First-principles data

At the r²SCAN+rVV10 level, LiAgCeCl6 in P-31c, #163 shows a cell volume per atom of 24.4 A^3/atom.
According to r²SCAN, VMoP2 in Pmc2_1, #26 has a cell volume per atom of 14.0 A^3/atom.
According to r²SCAN, FeCo2AuN in P4/mmm, #123 has a cell volume per atom of 11.4 A^3/atom.
At the r²SCAN level, La2ZnIn3 in Pmm2 shows a cell volume per atom of 27.2 A^3/atom.